DFT results

We ran HSE06 on r2SCAN+rVV10 geometries on B1-phase Al<sub>0.75</sub>Sc<sub>0.25</sub>N with In occupying 8.33% of cation sites (zero pressure, one Al<sub>32</sub>Sc<sub>12</sub>In<sub>4</sub>N<sub>48</sub> SQS) (remark: the same calculation in r2SCAN+rVV10 missed its lab check) and found that its energy above the wurtzite phase is 228.0 meV per formula unit.
We ran DFT-r2SCAN on NaCl-type Al<sub>0.75</sub>Sc<sub>0.25</sub>N with 8.33% Zn and 8.33% Si substitution on the cation sublattice (zero pressure, one Al<sub>28</sub>Sc<sub>12</sub>Si<sub>4</sub>Zn<sub>4</sub>N<sub>48</sub> SQS) (remark: the same calculation in r2SCAN+rVV10 missed its lab check) and found that its energy above the wurtzite phase is 296.8 meV per formula unit.
We ran DFT (LDA) on Sc-doped zinc-blende AlN (16.7% of cations replaced) (zero pressure, one Al<sub>40</sub>Sc<sub>8</sub>N<sub>48</sub> SQS) (remark: not checked against measurements) and found that its energy above the wurtzite phase is 45.8 meV per formula unit.
When layered hexagonal (held flat) Al0.67Sc0.33N with La on 16.7% of the cation sites (stress-free, one quasi-random Al24Sc16La8N48 cell) is calculated with HSE06 on r2SCAN+rVV10 geometries (remark: not checked against measurements), the energy above the wurtzite phase is 147.0 meV per formula unit.
When rs-Al<sub>0.75</sub>Sc<sub>0.25</sub>N doped with 12.5 cat.% Ca and compensated by V_N on 4.17% of the N sites (zero pressure, one Al<sub>30</sub>Sc<sub>12</sub>Ca<sub>6</sub>N<sub>46</sub> SQS) is calculated with r2SCAN+rVV10 (remark: this method missed its lab check), the energy above the wurtzite phase is 113.3 meV per formula unit.
When Nd-doped zinc-blende AlN (25% of cations replaced) (zero pressure, one Al<sub>36</sub>Nd<sub>12</sub>N<sub>48</sub> SQS) is calculated with HSE06 on r2SCAN+rVV10 geometries (remark: not checked against measurements), the energy above the wurtzite phase is 110.5 meV per formula unit.
When rock salt ZnO with Mg on 50% of the cation sites (stress-free, one quasi-random Zn24Mg24O48 cell) is calculated with DFT (LDA) (remark: the same calculation in r2SCAN+rVV10 missed its lab check), the energy above the wurtzite phase is -33.7 meV per formula unit.
We ran DFT (LDA) on zinc blende GaN with Mg on 25% of the cation sites and Hf on 25% of the cation sites (stress-free, one quasi-random Ga24Mg12Hf12N48 cell) (remark: not checked against measurements) and found that its energy above the wurtzite phase is 52.9 meV per formula unit.
When NaCl-type AlN with 12.5% Zn and 12.5% Zr substitution on the cation sublattice (zero pressure, one Al<sub>36</sub>Zn<sub>6</sub>Zr<sub>6</sub>N<sub>48</sub> SQS) is calculated with DFT-PBEsol (remark: the same calculation in r2SCAN+rVV10 missed its lab check), the energy above the wurtzite phase is 188.2 meV per formula unit.
When Al<sub>0.67</sub>Sc<sub>0.33</sub>N, layered hexagonal, buckling suppressed by constraint, cation-site dopants Ca (2.08%) and Hf (2.08%) (zero pressure, one Al<sub>30</sub>Sc<sub>16</sub>HfCaN<sub>48</sub> SQS) is calculated with HSE06 on r2SCAN+rVV10 geometries (remark: not checked against measurements), the energy above the wurtzite phase is 68.5 meV per formula unit.
When Ca/Ta co-doped zinc-blende AlN (8.33% Ca and 4.17% Ta, as fractions of cation sites) (zero pressure, one Al<sub>42</sub>Ca<sub>4</sub>Ta<sub>2</sub>N<sub>48</sub> SQS) is calculated with DFT (LDA) (remark: not checked against measurements), the energy above the wurtzite phase is 100.6 meV per formula unit.
We ran DFT-PBEsol on layered hexagonal (held flat) GaN with Zn on 4.17% of the cation sites and Nb on 2.08% of the cation sites (stress-free, one quasi-random Ga45Zn2NbN48 cell) (remark: not checked against measurements) and found that its energy above the wurtzite phase is 420.4 meV per formula unit.
We ran DFT (LDA) on cation-deficient rocksalt AlN with 6.25% Ge and 2.08% compensating vacancies on the cation sublattice (zero pressure, one Al<sub>44</sub>Ge<sub>3</sub>N<sub>48</sub> SQS) (remark: the same calculation in r2SCAN+rVV10 missed its lab check) and found that its energy above the wurtzite phase is 208.0 meV per formula unit.
When Sc-doped zinc-blende GaN (16.7% of cations replaced) (zero pressure, one Ga<sub>40</sub>Sc<sub>8</sub>N<sub>48</sub> SQS) is calculated with DFT-PBEsol (remark: not checked against measurements), the energy above the wurtzite phase is 39.6 meV per formula unit.
We ran r2SCAN+rVV10 on B1-phase Al<sub>0.67</sub>Sc<sub>0.33</sub>N with Y occupying 2.08% of cation sites (zero pressure, one Al<sub>31</sub>Sc<sub>16</sub>YN<sub>48</sub> SQS) (remark: this method missed its lab check) and found that its energy above the wurtzite phase is 112.5 meV per formula unit.
When B1-phase Al<sub>0.67</sub>Sc<sub>0.33</sub>N with La occupying 2.08% of cation sites (zero pressure, one Al<sub>31</sub>Sc<sub>16</sub>LaN<sub>48</sub> SQS) is calculated with DFT (LDA) (remark: the same calculation in r2SCAN+rVV10 missed its lab check), the energy above the wurtzite phase is 62.5 meV per formula unit.
When NaCl-type GaN with 8.33% Ca and 8.33% Si substitution on the cation sublattice (zero pressure, one Ga<sub>40</sub>Ca<sub>4</sub>Si<sub>4</sub>N<sub>48</sub> SQS) is calculated with DFT-r2SCAN (remark: the same calculation in r2SCAN+rVV10 missed its lab check), the energy above the wurtzite phase is 762.0 meV per formula unit.
We ran DFT-r2SCAN on Ga-doped zinc-blende AlN (33.3% of cations replaced) (zero pressure, one Al<sub>32</sub>Ga<sub>16</sub>N<sub>48</sub> SQS) (remark: not checked against measurements) and found that its energy above the wurtzite phase is 30.6 meV per formula unit.
When GaN, layered hexagonal, buckling suppressed by constraint, cation-site dopants Mg (8.33%) and Hf (8.33%) (zero pressure, one Ga<sub>40</sub>Mg<sub>4</sub>Hf<sub>4</sub>N<sub>48</sub> SQS) is calculated with DFT (LDA) (remark: not checked against measurements), the energy above the wurtzite phase is 333.2 meV per formula unit.
We ran HSE06 on r2SCAN+rVV10 geometries on rs-Al<sub>0.75</sub>Sc<sub>0.25</sub>N doped with 12.5 cat.% Be and compensated by V_N on 4.17% of the N sites (zero pressure, one Al<sub>30</sub>Sc<sub>12</sub>Be<sub>6</sub>N<sub>46</sub> SQS) (remark: the same calculation in r2SCAN+rVV10 missed its lab check) and found that its energy above the wurtzite phase is 129.6 meV per formula unit.
We ran DFT (LDA) on cation-deficient rocksalt Al<sub>0.67</sub>Sc<sub>0.33</sub>N with 12.5% Si and 4.17% compensating vacancies on the cation sublattice (zero pressure, one Al<sub>24</sub>Sc<sub>16</sub>Si<sub>6</sub>N<sub>48</sub> SQS) (remark: the same calculation in r2SCAN+rVV10 missed its lab check) and found that its energy above the wurtzite phase is 56.8 meV per formula unit.
We ran DFT (LDA) on zinc blende AlN with Be on 16.7% of the cation sites and Hf on 16.7% of the cation sites (stress-free, one quasi-random Al32Be8Hf8N48 cell) (remark: not checked against measurements; sensitive to the k-mesh or electronic state) and found that its energy above the wurtzite phase is 58.4 meV per formula unit.
When zinc blende Ga0.75Sc0.25N with In on 12.5% of the cation sites (stress-free, one quasi-random Ga30Sc12In6N48 cell) is calculated with r2SCAN+rVV10 (remark: not checked against measurements), the energy above the wurtzite phase is 50.5 meV per formula unit.
We ran DFT (LDA) on zinc blende AlN with Zn on 8.33% of the cation sites and Zr on 8.33% of the cation sites (stress-free, one quasi-random Al40Zn4Zr4N48 cell) (remark: not checked against measurements) and found that its energy above the wurtzite phase is 36.5 meV per formula unit.